Computed values

(101) face of alpha-cristobalite SiO₂ with 2.4 O-bound trimethylsilyl groups and 2.4 OH groups per square nanometre, C atom (in a molecule with no bond to the surface; bonded to H and 2 C; one of 3 alike) of intact adsorbed pyridine, 0.61 nm⁻² coverage
functional: HSE06 ΔSCF on r2SCAN+rVV10 geometries
remark: its lab check passed, but had no case like this; one of several forms of this termination
C 1s XPS peak position on a binding-energy scale zeroed at the adsorbate-free surface's vacuum level and calibrated with one measured line: 290.51 eV